amorphous In-Ga-Zn oxide (In:Ga:Zn = 1:3:6), Zn atom (neighbours O at 1.93, 1.99, 2.00 and 2.24 Å; H at 1.70 Å; nearest metal Zn at 2.78 Å; 1.7 Å from the defect) at interstitial H (charge 0; as H on metal; nearest metals Zn at 1.7 Å, Zn at 1.7 Å, Zn at 2.6 Å, Zn at 3.3 Å and Ga at 3.4 Å) by HSE06 on r2SCAN geometries (remark: a learned potential made the glass; the structure isn't a minimum in HSE06; the isotropic part lacks core polarization; this form is never the stable one in HSE06) => isotropic ⁶⁷Zn hyperfine coupling constant -66.1 MHz, zinc-67 principal hyperfine parameter A of smallest magnitude -55.7 MHz, intermediate-magnitude principal value of the ⁶⁷Zn hyperfine tensor -62.0 MHz, ⁶⁷Zn hyperfine tensor eigenvalue of greatest magnitude -80.6 MHz
amorphous Ga-Zn oxide (Ga:Zn = 1:1), Zn atom (neighbours O at 1.93, 1.99, 2.01, 2.15 and 2.17 Å; nearest metal Zn at 2.76 Å; 2.98 Å from the defect) at an O vacancy holding one H (charge 0; as H on metal; the missing O was bonded to 3 Ga; nearest metals Ga at 1.8 Å, Ga at 1.9 Å, Ga at 2.3 Å, Zn at 3.1 Å and Zn at 3.2 Å) by LAK on r2SCAN geometries (remark: not checked against measurements; a learned potential made the glass; the isotropic part lacks core polarization; this form is never the stable one in HSE06) => isotropic ⁶⁷Zn hyperfine coupling constant 11.2 MHz, zinc-67 principal hyperfine parameter A of smallest magnitude 10.2 MHz, intermediate-magnitude principal value of the ⁶⁷Zn hyperfine tensor 10.3 MHz, ⁶⁷Zn hyperfine tensor eigenvalue of greatest magnitude 13.3 MHz
amorphous In-Zn oxide (In:Zn = 1:2), Zn atom (neighbours O at 1.95, 1.99 and 2.00 Å; H at 1.64 and 1.85 Å; nearest metal Zn at 2.80 Å; 1.64 Å from the defect) at an O vacancy holding two H (charge +1; as two H on metals; the missing O was bonded to 1 In and 3 Zn; nearest metals Zn at 1.7 Å, In at 1.9 Å, Zn at 2.2 Å, Zn at 2.7 Å and In at 3.2 Å) by HSE06 on r2SCAN geometries (remark: a learned potential made the glass; the isotropic part lacks core polarization; this form is never the stable one in HSE06) => isotropic ⁶⁷Zn hyperfine coupling constant -55.5 MHz, zinc-67 principal hyperfine parameter A of smallest magnitude -36.6 MHz, intermediate-magnitude principal value of the ⁶⁷Zn hyperfine tensor -55.2 MHz, ⁶⁷Zn hyperfine tensor eigenvalue of greatest magnitude -74.8 MHz
amorphous InGaZnO4 of low density (5.24 g/cm³), Zn atom (neighbours O at 1.89, 1.92 and 1.92 Å; H at 1.68 Å; nearest metal Ga at 2.82 Å; 1.68 Å from the defect) at an O vacancy holding two H (charge +1; as two H on metals; the missing O was bonded to 2 In and 2 Zn; nearest metals In at 2.0 Å, In at 2.2 Å, Zn at 2.2 Å, Zn at 2.3 Å and Ga at 3.4 Å) by HSE06 on r2SCAN geometries (remark: a learned potential made the glass; the isotropic part lacks core polarization; this form is never the stable one in HSE06) => isotropic ⁶⁷Zn hyperfine coupling constant -48.7 MHz, zinc-67 principal hyperfine parameter A of smallest magnitude -29.9 MHz, intermediate-magnitude principal value of the ⁶⁷Zn hyperfine tensor -47.0 MHz, ⁶⁷Zn hyperfine tensor eigenvalue of greatest magnitude -69.0 MHz
In-Ga-Zn oxide (amorphous, 1:4:1 metal atomic ratio), Zn atom (neighbours O at 1.91, 1.95, 1.95 and 1.99 Å; nearest metal Zn at 2.86 Å; 6.14 Å from the defect) at an O vacancy holding one H (charge 0; as H on metal; the missing O was bonded to 2 Ga; nearest metals Ga at 1.8 Å, Ga at 2.5 Å, Zn at 2.7 Å, Ga at 2.8 Å and Zn at 3.0 Å) by HSE06 on r2SCAN geometries (remark: not checked against measurements; a learned potential made the glass; the isotropic part lacks core polarization; this form is never the stable one in HSE06) => isotropic ⁶⁷Zn hyperfine coupling constant 9.4 MHz, zinc-67 principal hyperfine parameter A of smallest magnitude 8.8 MHz, intermediate-magnitude principal value of the ⁶⁷Zn hyperfine tensor 9.0 MHz, ⁶⁷Zn hyperfine tensor eigenvalue of greatest magnitude 10.5 MHz
amorphous gallium-zinc oxide (1:5 Ga:Zn), Zn atom (neighbours O at 1.93, 2.06 and 2.10 Å; nearest metal Zn at 2.90 Å; 1.84 Å from the defect) with the most spin in its sphere at an O vacancy (charge +1; the missing O was bonded to 4 Zn; nearest metals Zn at 1.8 Å, Zn at 2.3 Å, Zn at 2.5 Å, Zn at 2.7 Å and Zn at 3.1 Å) by LAK on r2SCAN geometries (remark: not checked against measurements; a learned potential made the glass; it may ionize in a larger cell; the isotropic part lacks core polarization; this form is never the stable one in HSE06) => isotropic ⁶⁷Zn hyperfine coupling constant 556 MHz, zinc-67 principal hyperfine parameter A of smallest magnitude 546 MHz, intermediate-magnitude principal value of the ⁶⁷Zn hyperfine tensor 547 MHz, ⁶⁷Zn hyperfine tensor eigenvalue of greatest magnitude 576 MHz
amorphous indium-zinc oxide (1:3 In:Zn), Zn atom (neighbours O at 1.90, 1.97 and 1.99 Å; H at 1.70 Å; nearest metal Zn at 2.85 Å; 1.7 Å from the defect) at interstitial H (charge 0; as H on metal; nearest metals Zn at 1.6 Å, Zn at 1.7 Å, Zn at 2.8 Å, In at 2.9 Å and Zn at 3.4 Å) by r2SCAN (remark: a learned potential made the glass; the structure isn't a minimum in HSE06; the isotropic part lacks core polarization; this form is never the stable one in HSE06) => isotropic ⁶⁷Zn hyperfine coupling constant -17.3 MHz, zinc-67 principal hyperfine parameter A of smallest magnitude -7.6 MHz, intermediate-magnitude principal value of the ⁶⁷Zn hyperfine tensor -17.8 MHz, ⁶⁷Zn hyperfine tensor eigenvalue of greatest magnitude -26.4 MHz
amorphous indium-zinc oxide (1:1 In:Zn), Zn atom (neighbours O at 1.94, 1.99, 2.07 and 2.21 Å; H at 1.78 Å; nearest metal In at 3.05 Å; 1.78 Å from the defect) at interstitial H (charge 0; as H on metal; nearest metals Zn at 1.7 Å, Zn at 1.8 Å, In at 2.4 Å, Zn at 3.2 Å and In at 3.3 Å) by HSE06 on r2SCAN geometries (remark: a learned potential made the glass; the structure isn't a minimum in HSE06; the isotropic part lacks core polarization; this form is never the stable one in HSE06) => isotropic ⁶⁷Zn hyperfine coupling constant -55.0 MHz, zinc-67 principal hyperfine parameter A of smallest magnitude -44.9 MHz, intermediate-magnitude principal value of the ⁶⁷Zn hyperfine tensor -51.4 MHz, ⁶⁷Zn hyperfine tensor eigenvalue of greatest magnitude -68.6 MHz
In-Ga-Zn oxide (amorphous, 1:3:2 metal atomic ratio), Zn atom (neighbours O at 1.89, 1.90 and 1.94 Å; nearest metal Zn at 2.94 Å; 1.88 Å from the defect) at an O vacancy (charge +1; the missing O was bonded to 1 In, 1 Ga and 2 Zn; nearest metals Ga at 1.6 Å, Zn at 1.9 Å, Zn at 2.3 Å, In at 2.7 Å and Ga at 3.5 Å) by LAK on r2SCAN geometries (remark: not checked against measurements; a learned potential made the glass; the isotropic part lacks core polarization; this form is never the stable one in HSE06) => isotropic ⁶⁷Zn hyperfine coupling constant 11.5 MHz, zinc-67 principal hyperfine parameter A of smallest magnitude 3.2 MHz, intermediate-magnitude principal value of the ⁶⁷Zn hyperfine tensor 7.5 MHz, ⁶⁷Zn hyperfine tensor eigenvalue of greatest magnitude 23.6 MHz
In-Ga-Zn oxide (amorphous, 1:1:2 metal atomic ratio), Zn atom (neighbours O at 1.89, 1.93 and 1.94 Å; nearest metal Zn at 2.92 Å; 1.82 Å from the defect) at an O vacancy (charge +1; the missing O was bonded to 1 In, 1 Ga and 2 Zn; nearest metals Zn at 1.8 Å, In at 2.0 Å, Zn at 2.3 Å, Ga at 2.5 Å and Zn at 3.2 Å) by LAK on r2SCAN geometries (remark: not checked against measurements; a learned potential made the glass; it may ionize in a larger cell; the isotropic part lacks core polarization; this form is never the stable one in HSE06) => isotropic ⁶⁷Zn hyperfine coupling constant 144 MHz, zinc-67 principal hyperfine parameter A of smallest magnitude 136 MHz, intermediate-magnitude principal value of the ⁶⁷Zn hyperfine tensor 137 MHz, ⁶⁷Zn hyperfine tensor eigenvalue of greatest magnitude 160 MHz
amorphous gallium-zinc oxide (2:1 Ga:Zn), Zn atom (neighbours O at 1.92, 1.94, 1.98 and 2.08 Å; nearest metal Ga at 2.90 Å; 6.51 Å from the defect) at an O vacancy holding one H (charge 0; as H on metal; the missing O was bonded to 2 Ga and 1 Zn; nearest metals Zn at 1.6 Å, Ga at 1.9 Å, Ga at 2.2 Å, Zn at 3.3 Å and Zn at 3.6 Å) by LAK on r2SCAN geometries (remark: not checked against measurements; a learned potential made the glass; the isotropic part lacks core polarization; this form is never the stable one in HSE06) => isotropic ⁶⁷Zn hyperfine coupling constant 8.6 MHz, zinc-67 principal hyperfine parameter A of smallest magnitude 7.8 MHz, intermediate-magnitude principal value of the ⁶⁷Zn hyperfine tensor 7.9 MHz, ⁶⁷Zn hyperfine tensor eigenvalue of greatest magnitude 9.9 MHz
amorphous In-Ga-Zn oxide (In:Ga:Zn = 3:1:2), Zn atom (neighbours O at 1.90, 1.97 and 1.99 Å; nearest metal Ga at 2.68 Å; 1.96 Å from the defect) at an O vacancy (charge +1; the missing O was bonded to 1 In, 1 Ga and 2 Zn; nearest metals Ga at 1.9 Å, Zn at 2.0 Å, Zn at 2.4 Å, In at 2.6 Å and In at 3.4 Å) by LAK on r2SCAN geometries (remark: not checked against measurements; a learned potential made the glass; the isotropic part lacks core polarization; this form is never the stable one in HSE06) => isotropic ⁶⁷Zn hyperfine coupling constant 173 MHz, zinc-67 principal hyperfine parameter A of smallest magnitude 161 MHz, intermediate-magnitude principal value of the ⁶⁷Zn hyperfine tensor 163 MHz, ⁶⁷Zn hyperfine tensor eigenvalue of greatest magnitude 196 MHz